Simulation summary

When CsPdSn (Pnma, No. 62) is calculated with r2SCAN+rVV10, the plasma energy along the b direction is 4.07 eV, the plasma energy along the c direction is 2.87 eV and the largest plasma energy ħω_p along any direction is 4.07 eV.